{"compound": "Co5Pt6Ni", "space_group": "Immm", "system": "neutral Pt vacancy (next to 7 Co, 1 Ni and 4 Pt), 36-atom cell", "method": "PBEsol", "remark": "doubtful", "net spin moment of the cell [μB]": 35.9}
{"compound": "Ba3SrTa2O9", "space_group": "P63/m", "system": "neutral Sr-on-Ta antisite, 30-atom cell", "method": "optB88-vdW", "net spin moment of the cell [μB]": 3.001, "largest spin moment on one atom [μB]": 0.755}
{"compound": "CuLuO3", "space_group": "Pnma", "system": "F_{O} defect (next to 2 Cu), 1 out of 24", "method": "r²SCAN+rVV10", "net spin moment of the cell [μB]": 0.996, "largest spin moment on one atom [μB]": 0.259}
{"compound": "Ca6O8Ru", "space_group": "I4/mmm", "system": "Vac_{O}^0 defect (5-fold site), 30-atom supercell", "method": "BEEF-vdW", "net spin moment of the cell [μB]": 4, "largest spin moment on one atom [μB]": 1.809}
{"compound": "CuTiO3", "space_group": "P-1", "system": "neutral Ti-on-Cu antisite, 30-atom cell", "method": "PBEsol", "remark": "doubtful", "net spin moment of the cell [μB]": 0.418, "largest spin moment on one atom [μB]": 0.384}
{"compound": "C40 CrSi2", "space_group": "P6222", "system": "Vac_{Si}^0 defect, 27-atom supercell", "method": "optB88-vdW", "remark": "doubtful: the moment doesn't fit the electron count, so bands are partly filled on this k-mesh", "net spin moment of the cell [μB]": 3.178, "largest spin moment on one atom [μB]": 0.620}
{"compound": "MgO10P2V2", "space_group": "C2/m", "system": "Va_{O}^0 defect (site 1 of 4), 30-atom supercell", "method": "vdW-DF-cx", "net spin moment of the cell [μB]": 6, "largest spin moment on one atom [μB]": 2.304}
{"compound": "NaBi2TaO6", "space_group": "R3", "system": "W substituting for Ta, 1 in 4", "method": "r2SCAN", "net spin moment of the cell [μB]": 1}
{"compound": "ordered Cs0.5Rb0.5CaBi", "space_group": "P4mm", "system": "Vac_{Ca}^0 defect, 24-atom supercell", "method": "r2SCAN", "net spin moment of the cell [μB]": 2, "largest spin moment on one atom [μB]": 0.285}
{"compound": "trirutile-type NiO6Ta2", "system": "Mn_{Ni} defect, 1 out of 4", "method": "SOGGA", "remark": "doubtful: the moment doesn't fit the electron count, so bands are partly filled on this k-mesh", "net spin moment of the cell [μB]": 10.67, "largest spin moment on one atom [μB]": 4.194}
{"compound": "Al2Cl8V", "space_group": "C2/c", "system": "neutral vanadium self-interstitial, 44-atom supercell", "method": "r²SCAN+rVV10", "net spin moment of the cell [μB]": 11, "largest spin moment on one atom [μB]": 2.604}
{"compound": "AlO3Y perovskite", "system": "Cd_{Y} defect, 1 out of 8", "method": "r2SCAN", "net spin moment of the cell [μB]": 1, "largest spin moment on one atom [μB]": 0.140}